Calculated properties

Q: What does r2SCAN give for Y₃AgGa₁₂ [P4/mmm]?
A: The abs. cross section per particle volume (small sphere in water, 400–700 nm) is 8.9 μm²/μm³ and the abs. cross section per particle volume (small sphere in water, 700–1350 nm) is 2.6 μm²/μm³.

Q: What does r2SCAN give for Sc4Zn3Si [R-3m]?
A: The abs. cross section per particle volume (small sphere in water, 400–700 nm) is 15 μm²/μm³ and the abs. cross section per particle volume (small sphere in water, 700–1350 nm) is 4.5 μm²/μm³.

Task: estimate the r2SCAN result for Sc₃TiAs₄ [Cmmm].
Answer: abs. cross section per particle volume (small sphere in water, 400–700 nm) 13 μm²/μm³ and abs. cross section per particle volume (small sphere in water, 700–1350 nm) 6.6 μm²/μm³

Task: estimate the r²SCAN+rVV10 result for α-Bi.
Answer: abs. cross section per particle volume (small sphere in water, 400–700 nm) 6.8 μm²/μm³ and abs. cross section per particle volume (small sphere in water, 700–1350 nm) 2.0 μm²/μm³

Q: What does r2SCAN give for YCd₃ [Fm-3m]?
A: The abs. cross section per particle volume (small sphere in water, 400–700 nm) is 13 μm²/μm³ and the abs. cross section per particle volume (small sphere in water, 700–1350 nm) is 5.2 μm²/μm³.

Q: What does r2SCAN give for Ti4GeC2Bi [P-6m2]?
A: The abs. cross section per particle volume (small sphere in water, 400–700 nm) is 14 μm²/μm³ and the abs. cross section per particle volume (small sphere in water, 700–1350 nm) is 6.3 μm²/μm³.

Task: estimate the r2SCAN result for YPd₆In [P4/mmm].
Answer: abs. cross section per particle volume (small sphere in water, 400–700 nm) 13 μm²/μm³ and abs. cross section per particle volume (small sphere in water, 700–1350 nm) 5.2 μm²/μm³

Task: estimate the r2SCAN result for NdTl3 [Pm-3m].
Answer: abs. cross section per particle volume (small sphere in water, 400–700 nm) 16 μm²/μm³ and abs. cross section per particle volume (small sphere in water, 700–1350 nm) 3.4 μm²/μm³

Q: What does r2SCAN give for Mg₂Pt₉Zn [P4/mmm]?
A: The abs. cross section per particle volume (small sphere in water, 400–700 nm) is 14 μm²/μm³ and the abs. cross section per particle volume (small sphere in water, 700–1350 nm) is 3.8 μm²/μm³.

Q: What does r2SCAN give for Sc₃Ge₂ [P4/mbm]?
A: The abs. cross section per particle volume (small sphere in water, 400–700 nm) is 16 μm²/μm³ and the abs. cross section per particle volume (small sphere in water, 700–1350 nm) is 6.1 μm²/μm³.

Q: What does r2SCAN give for NiPtSi [Pnma]?
A: The abs. cross section per particle volume (small sphere in water, 400–700 nm) is 22 μm²/μm³ and the abs. cross section per particle volume (small sphere in water, 700–1350 nm) is 4.7 μm²/μm³.

Task: estimate the r2SCAN result for CsCl-type CaTl.
Answer: abs. cross section per particle volume (small sphere in water, 400–700 nm) 32 μm²/μm³ and abs. cross section per particle volume (small sphere in water, 700–1350 nm) 3.3 μm²/μm³